Computed values

With HSE06 on r2SCAN geometries, we obtain for an In atom (neighbours O at 2.09, 2.09, 2.12, 2.13 and 2.30 Å; nearest metal Zn at 3.06 Å; 4.6 Å from the defect) at an O vacancy (charge +1; the missing O was bonded to 2 In, 1 Ga and 1 Zn; nearest metals Zn at 1.7 Å, Ga at 1.9 Å, In at 2.3 Å, In at 2.7 Å and Zn at 3.8 Å) in a-InGaZnO₄ at a low density of 5.53 g/cm³ (remark: not checked against measurements; a learned potential made the glass; this method's Ga and In couplings were 30 to 70% too small in two measured radicals; the isotropic part lacks core polarization; this form is never the stable one in HSE06) an A_iso(¹¹⁵In) of 56.6 MHz, a principal value of A(¹¹⁵In) with the smallest magnitude of 55.3 MHz, an intermediate-magnitude principal value of the ¹¹⁵In hyperfine tensor of 55.8 MHz and a ¹¹⁵In HFCC (largest-magnitude principal component) of 58.8 MHz.
With LAK on r2SCAN geometries, we obtain for an In atom (neighbours O at 2.16, 2.18, 2.19, 2.21, 2.29 and 2.36 Å; nearest metal In at 3.32 Å; 5.32 Å from the defect) at an O vacancy (charge +1; the missing O was bonded to 1 In and 2 Zn; nearest metals In at 2.0 Å, Zn at 2.1 Å, Zn at 2.2 Å, In at 3.3 Å and Ga at 3.5 Å) in amorphous mixed oxide of indium, gallium and zinc in the atomic proportions 3:1:2 (remark: not checked against measurements; a learned potential made the glass; the isotropic part lacks core polarization; this form is never the stable one in HSE06) an A_iso(¹¹⁵In) of 39.7 MHz, a principal value of A(¹¹⁵In) with the smallest magnitude of 38.8 MHz, an intermediate-magnitude principal value of the ¹¹⁵In hyperfine tensor of 39.1 MHz and a ¹¹⁵In HFCC (largest-magnitude principal component) of 41.3 MHz.
With r2SCAN meta-GGA, we obtain for an In atom (neighbours O at 2.05, 2.16, 2.16, 2.18 and 2.39 Å; nearest metal Zn at 3.05 Å; 2.12 Å from the defect) at an O vacancy (charge +1; the missing O was bonded to 2 In and 1 Ga; nearest metals In at 1.7 Å, In at 2.1 Å, Ga at 2.1 Å, Ga at 3.2 Å and Zn at 3.4 Å) in amorphous mixed oxide of indium, gallium and zinc in the atomic proportions 2:1:2 (remark: not checked against measurements; a learned potential made the glass; it may ionize in a larger cell; this method's Ga and In couplings were 30 to 70% too small in two measured radicals; the isotropic part lacks core polarization; this form is never the stable one in HSE06) an A_iso(¹¹⁵In) of 788 MHz, a principal value of A(¹¹⁵In) with the smallest magnitude of 747 MHz, an intermediate-magnitude principal value of the ¹¹⁵In hyperfine tensor of 753 MHz and a ¹¹⁵In HFCC (largest-magnitude principal component) of 864 MHz.
Calculations on an In atom (neighbours O at 2.05, 2.07, 2.21 and 2.46 Å; nearest metal Ga at 3.00 Å; 3.46 Å from the defect) with the most spin in its sphere at an O vacancy holding one H (charge 0; as H on metal; the missing O was bonded to 1 In and 2 Ga; nearest metals Ga at 1.9 Å, Ga at 1.9 Å, Zn at 3.0 Å, Ga at 3.1 Å and Ga at 3.2 Å) in amorphous In-Ga-Zn oxide (In:Ga:Zn = 1:2:1) with r2SCAN meta-GGA (remark: not checked against measurements; a learned potential made the glass; this method's Ga and In couplings were 30 to 70% too small in two measured radicals; the isotropic part lacks core polarization; this form is never the stable one in HSE06) yield an A_iso(¹¹⁵In) of 5231 MHz, a principal value of A(¹¹⁵In) with the smallest magnitude of 5147 MHz, an intermediate-magnitude principal value of the ¹¹⁵In hyperfine tensor of 5153 MHz and a ¹¹⁵In HFCC (largest-magnitude principal component) of 5394 MHz.
Calculations on an In atom (neighbours O at 2.09, 2.12, 2.16, 2.24 and 2.27 Å; nearest metal Ga at 2.87 Å; 3.78 Å from the defect) at an O vacancy (charge +1; the missing O was bonded to 2 Ga and 1 Zn; nearest metals Ga at 1.7 Å, Ga at 1.7 Å, Zn at 2.0 Å, Zn at 3.1 Å and Zn at 3.5 Å) in amorphous mixed oxide of indium, gallium and zinc in the atomic proportions 1:3:6 with r2SCAN meta-GGA (remark: not checked against measurements; a learned potential made the glass; this method's Ga and In couplings were 30 to 70% too small in two measured radicals; the isotropic part lacks core polarization; this form is never the stable one in HSE06) yield an A_iso(¹¹⁵In) of 137 MHz, a principal value of A(¹¹⁵In) with the smallest magnitude of 134 MHz, an intermediate-magnitude principal value of the ¹¹⁵In hyperfine tensor of 134 MHz and a ¹¹⁵In HFCC (largest-magnitude principal component) of 142 MHz.
With r2SCAN meta-GGA, we obtain for an In atom (neighbours O at 2.10, 2.11, 2.12, 2.14 and 2.18 Å; nearest metal Zn at 2.96 Å; 4.4 Å from the defect) at an O vacancy (charge +1; the missing O was bonded to 1 In and 3 Zn; nearest metals Zn at 1.8 Å, In at 2.0 Å, Zn at 2.5 Å, Zn at 2.8 Å and Zn at 3.7 Å) in amorphous mixed oxide of indium, gallium and zinc in the atomic proportions 5:1:6 (remark: not checked against measurements; a learned potential made the glass; it may ionize in a larger cell; this method's Ga and In couplings were 30 to 70% too small in two measured radicals; the isotropic part lacks core polarization; this form is never the stable one in HSE06) an A_iso(¹¹⁵In) of 57.0 MHz, a principal value of A(¹¹⁵In) with the smallest magnitude of 55.5 MHz, an intermediate-magnitude principal value of the ¹¹⁵In hyperfine tensor of 56.1 MHz and a ¹¹⁵In HFCC (largest-magnitude principal component) of 59.2 MHz.
Calculations on an In atom (neighbours O at 2.05, 2.12, 2.17 and 2.20 Å; nearest metal Zn at 2.93 Å; 2.05 Å from the defect) at an O vacancy (charge +1; the missing O was bonded to 1 In and 2 Zn; nearest metals Zn at 1.9 Å, Zn at 1.9 Å, In at 2.1 Å, Zn at 3.3 Å and Zn at 3.4 Å) in amorphous indium zinc oxide with an atomic In:Zn ratio of 1:2 with HSE06 on r2SCAN geometries (remark: not checked against measurements; a learned potential made the glass; this method's Ga and In couplings were 30 to 70% too small in two measured radicals; the isotropic part lacks core polarization; this form is never the stable one in HSE06) yield an A_iso(¹¹⁵In) of 734 MHz, a principal value of A(¹¹⁵In) with the smallest magnitude of 694 MHz, an intermediate-magnitude principal value of the ¹¹⁵In hyperfine tensor of 700 MHz and a ¹¹⁵In HFCC (largest-magnitude principal component) of 806 MHz.
Calculations on an In atom (neighbours O at 2.02, 2.13, 2.16, 2.18 and 2.20 Å; H at 2.09 Å; nearest metal Zn at 2.88 Å; 2.09 Å from the defect) at an O vacancy holding two H (charge +1; as two H on metals; the missing O was bonded to 1 In, 1 Ga and 1 Zn; nearest metals Zn at 1.7 Å, Ga at 2.0 Å, In at 2.3 Å, Ga at 2.8 Å and Zn at 3.6 Å) in amorphous mixed oxide of indium, gallium and zinc in the atomic proportions 2:1:1 with LAK on r2SCAN geometries (remark: a learned potential made the glass; the structure isn't a minimum in HSE06; the isotropic part lacks core polarization; this form is never the stable one in HSE06) yield an A_iso(¹¹⁵In) of -40.4 MHz, a principal value of A(¹¹⁵In) with the smallest magnitude of -24.5 MHz, an intermediate-magnitude principal value of the ¹¹⁵In hyperfine tensor of -46.7 MHz and a ¹¹⁵In HFCC (largest-magnitude principal component) of -50.0 MHz.
Calculations on an In atom (neighbours O at 2.05, 2.12, 2.13, 2.14 and 2.20 Å; nearest metal In at 3.12 Å; 2.82 Å from the defect) at an O vacancy (charge +1; the missing O was bonded to 3 In; nearest metals In at 2.1 Å, In at 2.3 Å, In at 2.4 Å, In at 2.8 Å and Ga at 3.7 Å) in amorphous indium gallium oxide with an atomic In:Ga ratio of 3:1 with HSE06 on r2SCAN geometries (remark: not checked against measurements; a learned potential made the glass; it may ionize in a larger cell; this method's Ga and In couplings were 30 to 70% too small in two measured radicals; the isotropic part lacks core polarization; this form is never the stable one in HSE06) yield an A_iso(¹¹⁵In) of 177 MHz, a principal value of A(¹¹⁵In) with the smallest magnitude of 173 MHz, an intermediate-magnitude principal value of the ¹¹⁵In hyperfine tensor of 174 MHz and a ¹¹⁵In HFCC (largest-magnitude principal component) of 183 MHz.
With r2SCAN meta-GGA, we obtain for an In atom (neighbours O at 2.12, 2.15, 2.16, 2.18 and 2.25 Å; H at 2.12 Å; nearest metal In at 3.19 Å; 2.12 Å from the defect) at interstitial H (charge 0; as H on metal; nearest metals Zn at 1.7 Å, In at 2.1 Å, Zn at 3.0 Å, Zn at 3.3 Å and In at 3.4 Å) in amorphous indium zinc oxide with an atomic In:Zn ratio of 2:1 (remark: a learned potential made the glass; the structure isn't a minimum in HSE06; this method's Ga and In couplings were 30 to 70% too small in two measured radicals; the isotropic part lacks core polarization; this form is never the stable one in HSE06) an A_iso(¹¹⁵In) of -235 MHz, a principal value of A(¹¹⁵In) with the smallest magnitude of -210 MHz, an intermediate-magnitude principal value of the ¹¹⁵In hyperfine tensor of -244 MHz and a ¹¹⁵In HFCC (largest-magnitude principal component) of -251 MHz.
With HSE06 on r2SCAN geometries, we obtain for an In atom (neighbours O at 2.04, 2.12, 2.16, 2.21 and 2.23 Å; nearest metal Ga at 2.97 Å; 4.86 Å from the defect) at an O vacancy (charge +1; the missing O was bonded to 2 In and 1 Ga; nearest metals Ga at 1.7 Å, In at 1.9 Å, In at 2.7 Å, Ga at 3.1 Å and Ga at 3.2 Å) in amorphous In-Ga oxide (In:Ga = 1:1) (remark: not checked against measurements; a learned potential made the glass; this method's Ga and In couplings were 30 to 70% too small in two measured radicals; the isotropic part lacks core polarization; this form is never the stable one in HSE06) an A_iso(¹¹⁵In) of 59.1 MHz, a principal value of A(¹¹⁵In) with the smallest magnitude of 56.3 MHz, an intermediate-magnitude principal value of the ¹¹⁵In hyperfine tensor of 56.5 MHz and a ¹¹⁵In HFCC (largest-magnitude principal component) of 64.6 MHz.
Calculations on an In atom (neighbours O at 2.07, 2.09, 2.14, 2.24 and 2.28 Å; nearest metal In at 3.23 Å; 2.23 Å from the defect) at an O vacancy holding one H (charge 0; as H on metal; the missing O was bonded to 1 In, 1 Ga and 2 Zn; nearest metals In at 1.7 Å, In at 2.2 Å, In at 2.3 Å, Zn at 2.9 Å and Ga at 3.4 Å) in amorphous In-Ga-Zn oxide (In:Ga:Zn = 4:2:3) with HSE06 on r2SCAN geometries (remark: not checked against measurements; a learned potential made the glass; this method's Ga and In couplings were 30 to 70% too small in two measured radicals; the isotropic part lacks core polarization; this form is never the stable one in HSE06) yield an A_iso(¹¹⁵In) of 64.1 MHz, a principal value of A(¹¹⁵In) with the smallest magnitude of 51.6 MHz, an intermediate-magnitude principal value of the ¹¹⁵In hyperfine tensor of 53.6 MHz and a ¹¹⁵In HFCC (largest-magnitude principal component) of 87.1 MHz.
With r2SCAN meta-GGA, we obtain for an In atom (neighbours O at 2.08, 2.13, 2.13, 2.15 and 2.33 Å; nearest metal Zn at 2.99 Å; 5.32 Å from the defect) at an O vacancy (charge +1; the missing O was bonded to 2 In, 1 Ga and 1 Zn; nearest metals In at 1.9 Å, Zn at 2.2 Å, Ga at 2.3 Å, In at 2.8 Å and Zn at 3.7 Å) in amorphous mixed oxide of indium, gallium and zinc in the atomic proportions 2:1:3 (remark: not checked against measurements; a learned potential made the glass; this method's Ga and In couplings were 30 to 70% too small in two measured radicals; the isotropic part lacks core polarization; this form is never the stable one in HSE06) an A_iso(¹¹⁵In) of 51.4 MHz, a principal value of A(¹¹⁵In) with the smallest magnitude of 50.3 MHz, an intermediate-magnitude principal value of the ¹¹⁵In hyperfine tensor of 50.4 MHz and a ¹¹⁵In HFCC (largest-magnitude principal component) of 53.5 MHz.
Calculations on an In atom (neighbours O at 2.20, 2.22, 2.26, 2.28, 2.29, 2.30 and 2.50 Å; nearest metal In at 3.10 Å; 4.39 Å from the defect) at an O vacancy (charge +1; the missing O was bonded to 3 In; nearest metals In at 2.0 Å, In at 2.1 Å, In at 2.3 Å, In at 3.3 Å and Ga at 3.6 Å) in amorphous mixed oxide of indium, gallium and zinc in the atomic proportions 3:1:1 with LAK on r2SCAN geometries (remark: not checked against measurements; a learned potential made the glass; it may ionize in a larger cell; the isotropic part lacks core polarization; this form is never the stable one in HSE06) yield an A_iso(¹¹⁵In) of 146 MHz, a principal value of A(¹¹⁵In) with the smallest magnitude of 145 MHz, an intermediate-magnitude principal value of the ¹¹⁵In hyperfine tensor of 146 MHz and a ¹¹⁵In HFCC (largest-magnitude principal component) of 148 MHz.
With r2SCAN meta-GGA, we obtain for an In atom (neighbours O at 2.05, 2.10, 2.11, 2.18 and 2.38 Å; nearest metal In at 3.10 Å; 3.86 Å from the defect) at an O vacancy (charge +1; the missing O was bonded to 2 In and 1 Ga; nearest metals In at 1.8 Å, In at 2.1 Å, Ga at 2.3 Å, In at 3.0 Å and Ga at 3.4 Å) in amorphous mixed oxide of indium, gallium and zinc in the atomic proportions 3:2:1 (remark: not checked against measurements; a learned potential made the glass; it may ionize in a larger cell; this method's Ga and In couplings were 30 to 70% too small in two measured radicals; the isotropic part lacks core polarization; this form is never the stable one in HSE06) an A_iso(¹¹⁵In) of 70.3 MHz, a principal value of A(¹¹⁵In) with the smallest magnitude of 69.4 MHz, an intermediate-magnitude principal value of the ¹¹⁵In hyperfine tensor of 69.6 MHz and a ¹¹⁵In HFCC (largest-magnitude principal component) of 71.8 MHz.
Calculations on an In atom (neighbours O at 2.12, 2.19, 2.20, 2.28, 2.30 and 2.31 Å; nearest metal Ga at 3.13 Å; 3.01 Å from the defect) at interstitial H (charge 0; as H on metal; nearest metals In at 2.2 Å, In at 2.6 Å, Ga at 2.6 Å, In at 2.7 Å and In at 3.0 Å) in amorphous mixed oxide of indium, gallium and zinc in the atomic proportions 4:1:1 with HSE06 on r2SCAN geometries (remark: a learned potential made the glass; the structure isn't a minimum in HSE06; this method's Ga and In couplings were 30 to 70% too small in two measured radicals; the isotropic part lacks core polarization; this form is never the stable one in HSE06) yield an A_iso(¹¹⁵In) of -30.6 MHz, a principal value of A(¹¹⁵In) with the smallest magnitude of -30.3 MHz, an intermediate-magnitude principal value of the ¹¹⁵In hyperfine tensor of -30.7 MHz and a ¹¹⁵In HFCC (largest-magnitude principal component) of -30.8 MHz.